{"compound": "MgNa₂SiTe₄", "space_group": "I4̄", "method": "r2SCAN", "remark": "doubtful: it relaxed to a cell whose proportions differ from the given one's by over 8%; without LO-TO splitting", "highest-frequency Γ mode without LO–TO splitting [cm-1]": 357}
{"compound": "AlO₂Rb", "space_group": "I4̄2d", "method": "PBEsol", "remark": "without LO-TO splitting", "highest-frequency Γ mode without LO–TO splitting [cm-1]": 864}
{"compound": "AgMgRhH6", "space_group": "F-43m", "method": "r2SCAN", "remark": "without LO-TO splitting", "highest-frequency Γ mode without LO–TO splitting [cm-1]": 2018}
{"compound": "ScZr2MgN", "space_group": "P4/mmm", "system": "+2.4% biaxial strain in the (001) plane", "method": "LDA", "remark": "without LO-TO splitting", "highest-frequency Γ mode without LO–TO splitting [cm-1]": 575}
{"compound": "ordered Sc₀.₂₅In₀.₂₅Al₀.₅N", "space_group": "C2/m", "method": "PET-OMat-S+D3(BJ) (machine-learned potential)", "remark": "without LO-TO splitting", "highest-frequency Γ mode without LO–TO splitting [cm-1]": 652}
{"compound": "AgAuO₄Sr₂", "space_group": "C2/m", "method": "CAM-B3LYP", "remark": "without LO-TO splitting", "highest-frequency Γ mode without LO–TO splitting [cm-1]": 611}
{"compound": "CoPdSi", "space_group": "F4̄3m", "method": "PET-OMat-S (machine-learned potential)", "remark": "without LO-TO splitting", "highest-frequency Γ mode without LO–TO splitting [cm-1]": 360}
{"compound": "ordered SrZr₀.₅Ti₀.₅O₃", "space_group": "C2/m", "system": "+1.6% biaxial strain in the (001) plane, other dimensions held", "method": "r2SCAN", "remark": "without LO-TO splitting", "highest-frequency Γ mode without LO–TO splitting [cm-1]": 786}